Q: What does HSE06+D3 give for ZnTe (space group F-43m)?
A: The formation energy is -0.53 eV atom⁻¹.
As measured, it has a formation enthalpy of -0.6177 eV/atom (zincblende, 298 K).

Task: estimate the r2SCAN result for He in an interstitial position in Ni2 Y1 Zr1 (space group P21/m).
Answer: binding energy E_b of one inserted He atom -1.72 eV, relaxation volume of one He interstitial 4.9 Å^3 and ΔM_tot of the cell on adding one He atom 0.00 μB

Task: estimate the VASP (PBE, rigid bands) result for H|Si3Ge1|H at +1% strain with 12×10¹² holes per cm².
Answer: ΔE_g (Stark) -135 meV and capacitance-equivalent SiO₂ thickness 1.83 nm

Q: What does r2SCAN give for C1 Tl2 Zr2 (space group P-3m1)?
A: The cell volume per atom is 19.9 A^3/atom.

Task: estimate the r2SCAN result for SrPbO2F2 (space group P-4m2).
Answer: total magnetic moment per atom 0.00 μB per atom

Q: What does r²SCAN+rVV10 give for the (100) B19 TiPt surface?
A: The E_vac − E_F is 4.20 eV.

Q: What does r2SCAN give for Nb1 Zr1 (space group Pm-3m)?
A: The theoretical density is 7.37 g/cc, the formation energy with respect to competing phases is 161 meV/atom, the cohesive energy is 5.90 eV atom⁻¹ and the N(E_F) is 1.37 per eV per atom.

Q: What does PBE give for Ba1 Lu9 (space group P-6m2)?
A: The cell volume per atom is 30.9 A^3/atom.